Formula, Space group, Case, Method, Remark, Result
Co6Ru3In2MgC3, C2/m, -, r²SCAN, doubtful: it includes the strain energy of another functional's geometry, mixing enthalpy with respect to P4/mmm MgRuCo2C and P4/mmm InRuCo2C -8.762 meV/atom
D022 TaAl3, I4/mmm, "Be substituting for Al (site 1 of 2), 1 in 27", r²SCAN, -, substitution energy E_sub 0.54 eV